Ag2Cu3In in C2 | SevenNet-0 (machine-learned potential) (remark: doubtful: it relaxed to a cell whose proportions differ from the given one's by over 8%; without LO-TO splitting) | top optical phonon 198 cm-1
HgMgSe2 in R3m | vdW-DF (remark: without LO-TO splitting) | top optical phonon 258 cm-1
Co2NbZr2 in Immm | PET-OMat-S (machine-learned potential) (remark: without LO-TO splitting) | top optical phonon 236 cm-1
C4H7I2NS2 in Cc, pressurized to 10 GPa | MACE-MPA-0+D3(BJ) (machine-learned potential) (remark: without LO-TO splitting) | top optical phonon 3130 cm-1
FeCoAl4O8 in F-43m | DFT (PBEsol) (remark: not the ground state; without LO-TO splitting) | top optical phonon 750 cm-1
ordered LaIn0.5Ga0.5CO in P3m1 | SevenNet-0+D3(BJ) (machine-learned potential) (remark: without LO-TO splitting) | top optical phonon 495 cm-1
ordered PbHgS1.5Se0.5 in R3m | MACE-MPA-0+D3(BJ) (machine-learned potential) (remark: without LO-TO splitting) | top optical phonon 232 cm-1
CoGeMo2Ni3Si5 in P4mm | MACE-MPA-0 (machine-learned potential) (remark: without LO-TO splitting) | top optical phonon 345 cm-1
ordered In0.5Al0.5As in P3m1, -1% biaxial strain parallel to (11-20) | PET-OMAD-S (machine-learned potential) (remark: without LO-TO splitting) | top optical phonon 342 cm-1
C10H10Cl4N2Pt in C2/m | r2SCAN+D3(BJ) (remark: without LO-TO splitting) | top optical phonon 3251 cm-1
ordered AlAs0.75Sb0.25 in P-4m2 | GFN1-xTB (tight binding) (remark: without LO-TO splitting) | top optical phonon 384 cm-1
CoMo2Ru7 in P3m1 | PET-OMat-S (machine-learned potential) (remark: without LO-TO splitting) | top optical phonon 246 cm-1